- Mg₃PdAl₃Si₂ (P6̄2m): r2SCAN meta-GGA wavelength (dip in reflectance) 520 nm, reflectance (dip in reflectance) 52 %
- Y₈CSe₄S₃ (R3̄m): r2SCAN meta-GGA reflectance (450 nm) 22 %, reflectance (550 nm) 32 %, reflectance (633 nm) 55 %, reflectance (650 nm) 58 %